In2Al4P3As3 (P3m1, No. 156), -2% isotropic strain within the (0001) plane by DFT-r2SCAN (remark: without LO-TO splitting) → ω_max(Γ) 467 cm-1